Calculated properties

We ran DD-PBE0 on HSE06 geometries on Fe on Ge's site in rutile GeO2 (P42/mnm) (charge +1, spin 3/2, about D2h symmetry, nucleus: Ge with 6 O at 1.87 to 1.97 Å, 3.47 Å from the atom with the most spin, mean of 4 alike) (remark: the sign means little, as η is near 1) and found that its nuclear quadrupole coupling constant CQ of ⁷³Ge is -22.6 MHz.